With PBEsol at r2SCAN's lattice, we obtain for interstitial N in monoclinic ZrO2 in P21/c (charge +1, C1 symmetry) an average N–O bond length over 2 bonds to the defect N of 1.471 Å. With HSE06 at r2SCAN's lattice, we obtain for Ba replacing Hf neighboring N replacing O (Ba(Hf)–N(O)) in monoclinic HfO2 in P21/c (charge state +2, 3-fold coordinated O site, C1 symmetry) an average N–O bond length over 2 bonds to the defect N of 1.340 Å. Calculations on N at an interstitial site (N(i)) in bixbyite In2O3 (charge state +2, C1 symmetry) with HSE06 at r2SCAN's lattice yield an average N–O bond length over 2 bonds to the defect N of 1.331 Å. Calculations on N at an interstitial site (N(i)) in InGaZnO4 in P2/m (row-ordered Ga/Zn, charge state +2, C1 symmetry) with HSE06 at r2SCAN's lattice (remark: further local modes may be missing) yield an average N–O bond length over 2 bonds to the defect N of 1.337 Å.